DFT results

fluorinated (111)-oriented slab of bixbyite In₂O₃ with 3.4 × 10¹⁴ fluorine atoms per cm², reaction In* + PEt3(g) → In(PEt3)* at a top In atom (originally bonded to 3 O and 3 F), lateral cell area of 1.78 nm² by rev-vdW-DF2//r2SCAN+rVV10 (remark: not checked against measurements; a state may be metastable) -> ΔE of ligand uptake -1.12 eV
α-Al2O3 (R-3c), Ca on Al's site next to F on O's site, charge +1, spin 1/2, about C1 symmetry, nucleus: Al with 6 O at 1.85 to 1.97 Å, 1.87 Å from the atom with the most spin by DD-PBE0 on HSE06 geometries (remark: the isotropic part lacks core polarization) -> a_iso(²⁷Al) -12.3 MHz, ²⁷Al dipolar hyperfine coupling b (A∥ = a_iso + 2b) 0.75 MHz
ordered Hf₀.₅Zr₀.₅O₂ (No. 7), Ta dopant on a Hf site adjacent to the H interstitial, polar orthorhombic phase, Hf and Zr in alternate (001) planes, charge +1, spin 1/2, about C1 symmetry, nucleus: O with 1 Hf at 2.12 Å, 2 Zr at 2.15 to 2.23 Å and 1 Ta at 2.22 Å, 2.22 Å from the atom with the most spin by r2SCAN on HSE06 geometries (remark: this charge is never the stable one; in a test radical the isotropic part was over 25% off the all-electron value) -> ¹⁷O isotropic hyperfine coupling constant -3.33 MHz, anisotropic part b of the ¹⁷O hyperfine interaction (A∥ = a_iso + 2b) -3.54 MHz
H₂O(ads) → OH(ads) + H(ads) on Ir(111) at a CO precoverage of 7.8 nm⁻², simulation cell of 1.03 nm² in the surface plane by harmonic transition-state theory on RPBE//rev-vdW-DF2 (remark: the layer rearranges into a higher form than its reference, and a lower one may exist; the reactant is unbound in this method, so this means little) -> lg(k_fwd/s⁻¹) at 200 °C 3.1, lg(k_fwd/s⁻¹) at 300 °C 4.7, lg(k_fwd/s⁻¹) at 400 °C 5.8
bare Mo(110), band of the symmetric Mo-N stretch of NH2 bonded to two Mo (one mode per cell) at the reacting site before the step NH2* → NH* + H* (earlier: NH2 is adsorbed alone), 1.1 nm² cell by rev-vdW-DF2 -> d_avg of the bonds involved in the stretching mode 2.175 Å
a-ZnSnO₃, reaction Zn-O + NH3 → Zn-NH2 + H-O of one molecule with one Zn-O bond, for cleavage of one typical Zn–O bond of length 1.91 Å, Zn center bound to 4 O, departing O bound to 2 Zn and 1 Sn, angles at O of 103° and 117° to the bond by r2SCAN+rVV10 (remark: a learned potential made the glass; other bonds change too; includes a lasting rearrangement of the glass) -> ΔZPE of the pre-reaction complex (vs. free molecule + bare glass) 0.14 eV, zero-point energy correction to the transition-state energy relative to the free gas and the empty glass 0.01 eV, ZPVE contribution to the reaction energy ΔEr (w.r.t. the gas-phase reactant and guest-free glass) 0.16 eV
H_i in a-In-Mg-Zn-O (In:Mg:Zn = 3:1:2), charge state -1, H forms a hydroxyl on an O with two Zn neighbours (2.01, 2.05 Å) and one In (2.26 Å), nearest other O 2.3 Å from H by DFT-r2SCAN (remark: a learned potential made the glass; this method's wavenumbers just missed their lab check) -> harmonic wavenumber of the O–H stretching mode 3624 cm⁻¹, O–H distance 0.972 Å, net charge on H by Bader partitioning 0.57 e
a bilayer of α-In2Se3-type Al2Te3 (fourfold side down) on α-In2Se3-type Al2Te3 (fourfold side up) sliding from AcBbA BcCaB to AcBbA CaAbC stacking, sites lettered from the bottom, anions in capitals by r2SCAN+rVV10 (remark: not checked against measurements) -> single-layer 2D elastic constant C11 85.0 N/m, single-layer 2D elastic constant C12 28.7 N/m